DFT results

* Ga at the As site near the cation-terminated In0.5Ga0.5As(001) interface with Al2O3 on top, Al2O3 on the lower cation-terminated (001) side of In0.5Ga0.5As, interface 2, site 7.9 Å into the In0.5Ga0.5As with a coordination shell of 2 Ga and 2 In: HSE06 (remark: one site in one model; one charge is only metastable; this method missed its lab check) vertical charge transition level above the In0.5Ga0.5As VBM (charge -1 → -2) 1.00 eV, E_rel (q: -1 → -2, after the vertical transition) 0.24 eV, vertical charge transition level above the In0.5Ga0.5As VBM (charge -2 → -1) 0.54 eV, E_rel (q: -2 → -1, after the vertical transition) 0.23 eV, mass-weighted distortion ΔQ (-1/-2) 3.6 amu^½ Å